Calculated properties

crystal  symmetry  case  functional  remark  result
the gas-phase dissociation GeCl3(NEtMe) → GeCl3 + NEtMe  -  -  r2SCAN-D4//ωB97X-D3(BJ)  not checked against measurements  bond dissociation energy at 0 K 2.73 eV
rupture of the Ge–H bond in GeH(GeH3)F-H (a cluster representing germanium) on reaction with OH⁻ in aqueous medium  -  explicit solvation by 3 further H2O, 1 mol dm⁻³ etchant, by an associative mechanism  LC-ωPBE-D3(BJ)/SMD//B3LYP-D4  this method missed its lab check; no saddle was found, so a constrained structure stands in for it; in ωB97M-V/SMD it lies below a neighboring minimum, so is no barrier from that side  Gibbs free energy of the first transition state (Ge-O bond formation) relative to the separated reactants at 25 °C 30.0 kJ/mol
the gas-phase ion-pair formation e⁻ + CFClI2 → CFClI⁺ + I⁻ + e⁻  -  -  CCSD(T)//ωB97X-D3(BJ)  not checked against measurements  thermodynamic energy threshold E_thr at 0 K 6.76 eV
EI fragmentation BH3(NH3) + e⁻ → [NH3]⁺ + BH3 + 2e⁻ (gas phase)  -  -  r2SCAN-D4//ωB97X-D3(BJ)  not checked against measurements  thermodynamic energy threshold E_thr at 0 K 11.17 eV
reaction Sc(acac)2* + H* → Sc(acac)* + Hacac* on Al/Sc-terminated Al3Sc(111)  -  Hacac: acetylacetone (enol), acac: acetylacetonate  harmonic transition-state theory on optB88-vdW//rev-vdW-DF2  the same calculation in rev-vdW-DF2 missed its lab check on barriers; the saddle is only one stage's, and another may be higher; the barrier may be too low, as DFT didn't follow the whole path; DFT didn't follow the whole path; the saddle is mainly another motion than the bond's breaking  log10 of the forward rate coefficient in s⁻¹ per surface site at 200 °C, for unit coverages of the reactants -17.3; log10 of the forward rate coefficient in s⁻¹ per surface site at 300 °C, for unit coverages of the reactants -11.8; log10 of the forward rate coefficient in s⁻¹ per surface site at 400 °C, for unit coverages of the reactants -7.9; log₁₀(k_−1/s⁻¹), reverse step, per site with θ = 1 for each reacting adsorbate, T = 300 °C 4.8
freestanding ZrO2 membrane with (111) faces and 5 cation layers, derived from the polar oIII polymorph (Pca2_1)  -  c-axis polarization, 1 HCl added to each side of the slab, in-plane cell area 46 Å²  r2SCAN+rVV10  not checked against measurements; it may have no barrier to the lower form; only metastable  average nearest-neighbour bond length in cation plane 1 starting from the polarisation's positive face 2.142 Å; average nearest-neighbour bond length in cation plane 2 starting from the polarisation's positive face 2.133 Å; average nearest-neighbour bond length in cation plane 3 starting from the polarisation's positive face 2.137 Å; average nearest-neighbour bond length in cation plane 4 starting from the polarisation's positive face 2.134 Å; average nearest-neighbour bond length in cation plane 5 starting from the polarisation's positive face 2.145 Å
TaMoN  P4/nmm, no. 129  -  r2SCAN with spin–orbit coupling  not checked against measurements; the lattice has imaginary phonons at 295 K in one or more functionals  spin-summed Fermi surface area 22.2 Å⁻²; average Fermi velocity 8.13 ×10⁵ m/s; g(EF), electronic density of states per atom at the Fermi level 0.219 states/(eV atom)
isolated neutral Ti–Ti atom pair  -  head-on impact, CM-frame energies, lowest electronic state obtained  scalar-relativistic r2SCAN  not checked against measurements  distance of closest approach at 300 eV 0.695 Å; distance of closest approach at 1000 eV 0.4897 Å; distance of closest approach at 3000 eV 0.3281 Å
polar orthorhombic (Pca21) Hf0.5Zr0.5O2  -  (111)-oriented film at -1% epitaxial strain, biaxial, one Hf16Zr16O64 special quasirandom structure, uniform switching through the t-phase  r2SCAN+rVV10  this method missed its lab check; real films switch at far lower fields  intrinsic coercive field from the maximum slope of the switching path, forward 14.1 MV/cm; intrinsic Ec from the steepest slope of the path (backward) 14.7 MV/cm
hydroxylated α-Al2O3(0001), with 15.3 bridging OH per nm²  -  C atom (in C2H6AlO3; bonded to 3 H and Al) of the adsorbed product of the step O-AlMe2* + O3 → O-AlMe(CH2-OOOH)* (earlier: AlMe3 monomer binds at O-H and loses Me as CH4), coverage 0.73 per nm²  r2SCAN on r2SCAN+rVV10 geometries  the product may have lower forms  atoms-in-molecules (AIM) charge on C in the ground state -0.72 e; Bader atomic charge q(C) in the core-hole final state, hole charge counted -1.35 e; adsorbate Bader electron gain in the core-hole state (overstates charge transfer) 0.11
S substituting for Ru at the Σ5 (310)[001] symmetric tilt grain boundary in CsCl-type RuAl  -  1.18 solute atoms per nm²  r²SCAN  -  min. S-Al interatomic distance, d_min 2.28 Å; min. S-Ru interatomic distance, d_min 2.28 Å; QTAIM (Bader) atomic charge of the S solute -1.05 e; segregation-induced normal expansion of the grain boundary, relative to the undecorated boundary 0.06 Å
amorphous In-Ga-Zn oxide (In:Ga:Zn = 5:1:6)  -  O atom (of a hydroxyl; neighbours Zn at 1.99 Å (which has 4 O), Zn at 2.08 Å (4 O), In at 2.35 Å (6 O); H at 0.971 Å; 0.97 Å from the defect) at interstitial H (charge -1; as a hydroxyl; nearest metals Zn at 2.4 Å, Zn at 2.5 Å, In at 2.7 Å, Zn at 2.9 Å and Zn at 3.3 Å)  r²SCAN  not checked against measurements; a learned potential made the glass; it may ionize in a larger cell; metals trap two of the electrons, and in HSE06 such forms are almost never as stable as charge +1; without the cell's charged background, about 0.2 eV higher per unit of positive charge; with the core hole its sign may differ  O 1s binding energy shift in the initial-state approximation, relative to the O mean in the pristine film 1.56 eV; defect-induced initial-state shift in the O 1s binding energy of the same atom 0.91 eV